Relaxed structures from a DFT study of AlH(CH3)2Cl adsorbed on Al/Cu-terminated θ-CuAl2(101)

They can include metastable forms and reference structures, such as a clean host or a free molecule. Learned potentials proposed many of the starting structures, and made any amorphous part.

A slab (Al49C2ClCu24H7), relaxed in rev-vdW-DF2 with the first 30 atoms held:
83
Lattice="12.0884 0 0 -3.0221 11.6434 0 0 0 25" pbc="T T F"
Al 3.979 2.763 6
Al 10.023 2.763 6
Al 0.957 6.644 6
Al 7.001 6.644 6
Al -2.065 10.525 6
Al 3.979 10.525 6
Cu 0 1.254 6.348
Cu 6.044 1.254 6.348
Cu 3.022 5.135 6.348
Cu 9.066 5.135 6.348
Cu 0 9.016 6.348
Cu 6.044 9.016 6.348
Al 0.957 3.626 6.696
Al 7.001 3.626 6.696
Al 3.979 7.507 6.696
Al 10.023 7.507 6.696
Al 0.957 11.388 6.696
Al 7.001 11.388 6.696
Al 2.065 1.235 7.896
Al 8.11 1.235 7.896
Al -0.957 5.116 7.896
Al 5.088 5.116 7.896
Al 2.065 8.997 7.896
Al 8.11 8.997 7.896
Cu 3.022 3.607 8.244
Cu 9.066 3.607 8.244
Cu 0 7.488 8.244
Cu 6.044 7.488 8.244
Cu 3.022 11.369 8.244
Cu 9.066 11.369 8.244
Al 5.053 2.081 8.6
Al 11.118 2.072 8.61
Al 2.053 5.975 8.586
Al 8.098 5.965 8.593
Al -0.968 9.847 8.588
Al 5.07 9.846 8.592
Al 0.955 3.589 9.723
Al 7.017 3.566 9.754
Al 10.036 7.446 9.757
Al 3.99 7.456 9.757
Al 0.953 11.343 9.774
Al 7.01 11.323 9.761
Cu -0.015 5.928 10.138
Cu 6.037 5.928 10.143
Cu 9.048 9.8 10.136
Cu 9.062 2.045 10.155
Cu 2.994 2.066 10.196
Cu 3.007 9.815 10.152
Al 0.96 0.515 10.485
Al 7.037 0.484 10.508
Al 3.987 4.394 10.506
Al 10.037 4.373 10.502
Al 0.983 8.254 10.482
Al 7.006 8.261 10.515
Al 5.085 2.005 11.6
Al 2.012 5.895 11.638
Al -0.991 9.734 11.59
Al 11.149 2.01 11.685
Al 8.074 5.879 11.653
Al 5.053 9.765 11.659
Cu 9.113 0.439 12.041
Cu 0.009 4.315 12.013
Cu 6.081 4.314 12.028
Cu 3.053 8.185 12.037
Cu 9.094 8.193 12.033
Cu 3.034 0.415 12.079
Al -1.357 6.399 12.348
Al 4.702 6.411 12.341
Al 1.658 10.243 12.336
Al 7.731 10.294 12.349
Al 7.736 2.539 12.352
Al 1.905 2.837 12.364
H 2.047 1.048 13.248
Cl 2.885 3.409 14.469
H 5.234 0.871 14.906
Al 2.653 1.143 14.949
H 0.123 1.374 15.406
C 4.409 0.51 15.539
H 1.437 11.054 15.568
C 0.949 0.797 15.848
H -2.34 11.373 15.777
H 4.592 0.875 16.565
H 1.001 1.05 16.919

A slab (Al49C2ClCu24H7), relaxed in rev-vdW-DF2 with the first 30 atoms held:
83
Lattice="12.0884 0 0 -3.0221 11.6434 0 0 0 25" pbc="T T F"
Al 3.979 2.763 6
Al 10.023 2.763 6
Al 0.957 6.644 6
Al 7.001 6.644 6
Al -2.065 10.525 6
Al 3.979 10.525 6
Cu 0 1.254 6.348
Cu 6.044 1.254 6.348
Cu 3.022 5.135 6.348
Cu 9.066 5.135 6.348
Cu 0 9.016 6.348
Cu 6.044 9.016 6.348
Al 0.957 3.626 6.696
Al 7.001 3.626 6.696
Al 3.979 7.507 6.696
Al 10.023 7.507 6.696
Al 0.957 11.388 6.696
Al 7.001 11.388 6.696
Al 2.065 1.235 7.896
Al 8.11 1.235 7.896
Al -0.957 5.116 7.896
Al 5.088 5.116 7.896
Al 2.065 8.997 7.896
Al 8.11 8.997 7.896
Cu 3.022 3.607 8.244
Cu 9.066 3.607 8.244
Cu 0 7.488 8.244
Cu 6.044 7.488 8.244
Cu 3.022 11.369 8.244
Cu 9.066 11.369 8.244
Al 5.076 2.084 8.592
Al 11.119 2.094 8.585
Al 2.048 5.964 8.592
Al 8.099 5.967 8.588
Al -0.991 9.844 8.598
Al 5.076 9.835 8.611
Al 7.002 11.352 9.726
Al 0.968 3.574 9.757
Al 7.014 3.566 9.757
Al 3.989 7.442 9.761
Al 10.02 7.462 9.776
Al 0.972 11.329 9.752
Cu 3.014 2.047 10.143
Cu 9.05 2.047 10.138
Cu 6.026 5.92 10.137
Cu -0.014 5.933 10.152
Cu 3.019 9.807 10.154
Cu 9.038 9.828 10.195
Al 0.964 0.514 10.506
Al 7.014 0.492 10.502
Al 3.983 4.38 10.515
Al 10.05 4.371 10.48
Al 0.994 8.245 10.509
Al 7.006 8.277 10.487
Al 11.078 2.014 11.637
Al 8.075 5.852 11.589
Al -0.955 9.771 11.589
Al 5.051 1.998 11.653
Al 2.03 5.883 11.66
Al 5.105 9.771 11.687
Cu 3.06 0.434 12.027
Cu 9.074 0.435 12.012
Cu 0.032 4.302 12.036
Cu 6.071 4.312 12.032
Cu 3.069 8.201 12.041
Cu 9.087 8.178 12.079
Al 1.679 2.528 12.342
Al 7.708 2.518 12.348
Al -1.368 6.352 12.335
Al 4.709 6.413 12.349
Al 1.696 10.305 12.348
Al 7.937 10.585 12.368
H 8.129 8.798 13.261
Cl 8.916 11.174 14.463
H -0.605 8.822 14.719
Al 8.89 8.886 14.911
C -1.361 8.418 15.409
H -1.217 7.328 15.47
H 6.387 8.905 15.536
H 7.099 7.308 15.845
C 7.285 8.393 15.915
H -1.153 8.835 16.411
H 7.387 8.639 16.984

A slab (Al49C2ClCu24H7), relaxed in rev-vdW-DF2 with the first 30 atoms held:
83
Lattice="12.0884 0 0 -3.0221 11.6434 0 0 0 25" pbc="T T F"
Al 3.979 2.763 6
Al 10.023 2.763 6
Al 0.957 6.644 6
Al 7.001 6.644 6
Al -2.065 10.525 6
Al 3.979 10.525 6
Cu 0 1.254 6.348
Cu 6.044 1.254 6.348
Cu 3.022 5.135 6.348
Cu 9.066 5.135 6.348
Cu 0 9.016 6.348
Cu 6.044 9.016 6.348
Al 0.957 3.626 6.696
Al 7.001 3.626 6.696
Al 3.979 7.507 6.696
Al 10.023 7.507 6.696
Al 0.957 11.388 6.696
Al 7.001 11.388 6.696
Al 2.065 1.235 7.896
Al 8.11 1.235 7.896
Al -0.957 5.116 7.896
Al 5.088 5.116 7.896
Al 2.065 8.997 7.896
Al 8.11 8.997 7.896
Cu 3.022 3.607 8.244
Cu 9.066 3.607 8.244
Cu 0 7.488 8.244
Cu 6.044 7.488 8.244
Cu 3.022 11.369 8.244
Cu 9.066 11.369 8.244
Al 5.053 2.081 8.6
Al 11.118 2.072 8.61
Al 2.053 5.975 8.586
Al 8.098 5.965 8.593
Al -0.968 9.848 8.588
Al 5.07 9.846 8.592
Al 0.955 3.589 9.723
Al 7.017 3.566 9.754
Al 10.036 7.446 9.757
Al 3.99 7.456 9.757
Al 0.953 11.343 9.774
Al 7.01 11.323 9.761
Cu -0.015 5.928 10.138
Cu 6.037 5.928 10.143
Cu 9.048 9.8 10.136
Cu 9.062 2.045 10.155
Cu 2.994 2.066 10.196
Cu 3.007 9.815 10.152
Al 0.96 0.515 10.485
Al 7.037 0.484 10.508
Al 3.987 4.394 10.506
Al 10.037 4.373 10.502
Al 0.982 8.254 10.482
Al 7.006 8.261 10.515
Al 5.086 2.005 11.599
Al 2.012 5.896 11.638
Al -0.992 9.735 11.591
Al 11.149 2.01 11.685
Al 8.074 5.879 11.653
Al 5.053 9.765 11.659
Cu 9.113 0.439 12.041
Cu 0.009 4.316 12.013
Cu 6.082 4.314 12.028
Cu 3.053 8.185 12.037
Cu 9.094 8.194 12.033
Cu 3.035 0.415 12.079
Al -1.358 6.399 12.348
Al 4.702 6.411 12.341
Al 1.657 10.242 12.336
Al 7.731 10.294 12.349
Al 7.736 2.54 12.352
Al 1.905 2.838 12.365
H 2.051 1.05 13.249
Cl 2.885 3.412 14.469
H 5.253 0.893 14.888
Al 2.671 1.144 14.946
H 0.142 1.355 15.417
C 4.436 0.527 15.527
H 1.474 11.071 15.558
H -2.308 11.356 15.777
C 0.975 0.781 15.852
H 4.622 0.896 16.55
H 1.03 1.03 16.924

A slab (Al49C2ClCu24H7), relaxed in rev-vdW-DF2 with the first 30 atoms held:
83
Lattice="12.0884 0 0 -3.0221 11.6434 0 0 0 25" pbc="T T F"
Al 3.979 2.763 6
Al 10.023 2.763 6
Al 0.957 6.644 6
Al 7.001 6.644 6
Al -2.065 10.525 6
Al 3.979 10.525 6
Cu 0 1.254 6.348
Cu 6.044 1.254 6.348
Cu 3.022 5.135 6.348
Cu 9.066 5.135 6.348
Cu 0 9.016 6.348
Cu 6.044 9.016 6.348
Al 0.957 3.626 6.696
Al 7.001 3.626 6.696
Al 3.979 7.507 6.696
Al 10.023 7.507 6.696
Al 0.957 11.388 6.696
Al 7.001 11.388 6.696
Al 2.065 1.235 7.896
Al 8.11 1.235 7.896
Al -0.957 5.116 7.896
Al 5.088 5.116 7.896
Al 2.065 8.997 7.896
Al 8.11 8.997 7.896
Cu 3.022 3.607 8.244
Cu 9.066 3.607 8.244
Cu 0 7.488 8.244
Cu 6.044 7.488 8.244
Cu 3.022 11.369 8.244
Cu 9.066 11.369 8.244
Al 5.075 2.085 8.59
Al 11.121 2.095 8.588
Al 2.046 5.965 8.592
Al 8.094 5.964 8.587
Al -1.001 9.839 8.604
Al 5.075 9.837 8.61
Al 0.964 11.328 9.744
Al 6.993 11.359 9.73
Al 0.975 3.574 9.759
Al 7.013 3.564 9.755
Al 3.989 7.444 9.761
Al 10.031 7.447 9.752
Cu 3.019 2.049 10.143
Cu 9.05 2.053 10.132
Cu 6.028 5.92 10.139
Cu 3.01 9.809 10.147
Cu -0.013 5.927 10.155
Cu 9.024 9.83 10.225
Al 0.969 0.523 10.484
Al 7.015 0.504 10.499
Al 3.983 4.38 10.516
Al 10.052 4.372 10.485
Al 0.989 8.243 10.509
Al 7.002 8.274 10.512
Al 8.079 5.844 11.603
Al -0.96 9.77 11.598
Al 5.051 1.998 11.656
Al 11.069 2.008 11.653
Al 2.029 5.882 11.66
Al 5.089 9.791 11.661
Cu 3.058 0.433 12.025
Cu 9.074 0.445 12.014
Cu 0.036 4.293 12.036
Cu 6.068 4.309 12.032
Cu 9.114 8.141 12.023
Cu 3.065 8.204 12.038
Al 1.67 2.509 12.343
Al 4.702 6.411 12.344
Al 1.7 10.314 12.34
Al 7.718 2.527 12.353
Al -1.35 6.349 12.362
Al 7.967 10.643 12.387
H -2.921 11.292 13.471
Cl 7.794 8.967 14.23
H -0.837 9.142 14.79
Al 9.175 10.66 15.083
C -1.172 9.887 15.528
H -0.394 10.665 15.593
H 10.152 0.465 15.663
C 11.093 0.206 16.172
H 11.622 1.149 16.388
H -1.22 9.384 16.508
H 7.813 11.391 17.139

A slab (Al49C2ClCu24H7), relaxed in rev-vdW-DF2 with the first 30 atoms held:
83
Lattice="12.0884 0 0 -3.0221 11.6434 0 0 0 25" pbc="T T F"
Al 3.979 2.763 6
Al 10.023 2.763 6
Al 0.957 6.644 6
Al 7.001 6.644 6
Al -2.065 10.525 6
Al 3.979 10.525 6
Cu 0 1.254 6.348
Cu 6.044 1.254 6.348
Cu 3.022 5.135 6.348
Cu 9.066 5.135 6.348
Cu 0 9.016 6.348
Cu 6.044 9.016 6.348
Al 0.957 3.626 6.696
Al 7.001 3.626 6.696
Al 3.979 7.507 6.696
Al 10.023 7.507 6.696
Al 0.957 11.388 6.696
Al 7.001 11.388 6.696
Al 2.065 1.235 7.896
Al 8.11 1.235 7.896
Al -0.957 5.116 7.896
Al 5.088 5.116 7.896
Al 2.065 8.997 7.896
Al 8.11 8.997 7.896
Cu 3.022 3.607 8.244
Cu 9.066 3.607 8.244
Cu 0 7.488 8.244
Cu 6.044 7.488 8.244
Cu 3.022 11.369 8.244
Cu 9.066 11.369 8.244
Al 5.065 2.081 8.587
Al 11.123 2.104 8.581
Al 2.035 5.946 8.599
Al 8.092 5.961 8.589
Al -0.996 9.84 8.6
Al 5.069 9.84 8.599
Al 7.017 3.557 9.732
Al 3.96 7.456 9.723
Al 6.992 11.381 9.682
Al 0.97 3.572 9.766
Al 10.024 7.453 9.767
Al 0.963 11.328 9.754
Cu 3.009 2.044 10.144
Cu 2.999 9.81 10.138
Cu 9.056 2.047 10.154
Cu -0.013 5.932 10.157
Cu 6.018 5.937 10.169
Cu 9.031 9.804 10.174
Al 0.954 0.499 10.518
Al 7.004 0.501 10.504
Al 3.965 4.402 10.534
Al 10.076 4.354 10.491
Al 0.972 8.25 10.511
Al 7.002 8.261 10.465
Al 8.106 5.838 11.572
Al -0.984 9.758 11.619
Al 5.035 1.992 11.654
Al 11.089 1.989 11.669
Al 2.06 5.901 11.689
Al 5.011 9.756 11.677
Cu 3.045 0.421 12.032
Cu 9.055 0.444 12.033
Cu 0.046 4.308 12.047
Cu 6.057 4.299 11.978
Cu 3.036 8.197 12.023
Cu 9.068 8.168 12.096
Al 7.675 10.355 12.21
Al 1.678 2.517 12.344
Al 7.694 2.53 12.349
Al -1.329 6.392 12.344
Al 4.871 6.633 12.353
Al 1.679 10.29 12.352
H 8.198 8.943 13.374
Cl 5.99 6.873 14.542
Al 7.694 8.351 15.028
H 6.016 10.322 15.214
H 9.305 6.352 15.316
C 9.16 7.322 15.816
H -1.977 7.874 15.76
C 6.881 9.961 15.792
H 7.605 10.789 15.858
H 6.531 9.747 16.815
H 8.953 7.124 16.881

A slab (Al49C2ClCu24H7), relaxed in rev-vdW-DF2 with the first 30 atoms held:
83
Lattice="12.0884 0 0 -3.0221 11.6434 0 0 0 25" pbc="T T F"
Al 3.979 2.763 6
Al 10.023 2.763 6
Al 0.957 6.644 6
Al 7.001 6.644 6
Al -2.065 10.525 6
Al 3.979 10.525 6
Cu 0 1.254 6.348
Cu 6.044 1.254 6.348
Cu 3.022 5.135 6.348
Cu 9.066 5.135 6.348
Cu 0 9.016 6.348
Cu 6.044 9.016 6.348
Al 0.957 3.626 6.696
Al 7.001 3.626 6.696
Al 3.979 7.507 6.696
Al 10.023 7.507 6.696
Al 0.957 11.388 6.696
Al 7.001 11.388 6.696
Al 2.065 1.235 7.896
Al 8.11 1.235 7.896
Al -0.957 5.116 7.896
Al 5.088 5.116 7.896
Al 2.065 8.997 7.896
Al 8.11 8.997 7.896
Cu 3.022 3.607 8.244
Cu 9.066 3.607 8.244
Cu 0 7.488 8.244
Cu 6.044 7.488 8.244
Cu 3.022 11.369 8.244
Cu 9.066 11.369 8.244
Al 5.062 2.079 8.589
Al 11.105 2.092 8.579
Al 2.038 5.96 8.59
Al 8.089 5.965 8.575
Al -1.002 9.837 8.594
Al 5.067 9.83 8.595
Al 6.998 3.597 9.695
Al 10.046 7.43 9.711
Al 0.955 11.317 9.75
Al 6.974 11.385 9.696
Al 0.972 3.566 9.755
Al 3.987 7.433 9.758
Cu 3.008 2.034 10.142
Cu -0.02 5.908 10.146
Cu 6.027 5.916 10.147
Cu 2.988 9.794 10.137
Cu 9.031 2.047 10.16
Cu 9.017 9.824 10.199
Al 0.976 0.483 10.507
Al 7.008 0.484 10.473
Al 3.981 4.37 10.5
Al 10.02 4.361 10.514
Al 0.966 8.229 10.505
Al 7.012 8.224 10.504
Al 11.114 1.987 11.587
Al -0.979 9.745 11.6
Al 5.022 9.741 11.597
Al 5.02 1.984 11.667
Al 8.05 5.825 11.667
Al 2.01 5.864 11.658
Cu 9.13 8.094 11.939
Cu 3.047 0.411 12.03
Cu 0.03 4.281 12.031
Cu 6.015 4.319 12.037
Cu 3.036 8.181 12.029
Cu 9.07 0.449 12.107
Al 7.651 2.585 12.217
Al 7.68 10.311 12.236
Al 1.676 2.504 12.342
Al 1.658 10.264 12.345
Al -1.357 6.327 12.362
Al 4.659 6.39 12.354
H 8.327 1.339 13.313
Cl 8.16 9.917 14.445
Al 9.509 0.053 14.599
H 4.656 9.867 14.849
H 11.499 1.69 14.919
C 10.542 1.5 15.43
H 9.978 2.447 15.438
C 4.956 10.769 15.406
H 4.076 11.432 15.456
H 5.198 10.456 16.435
H 10.772 1.242 16.477
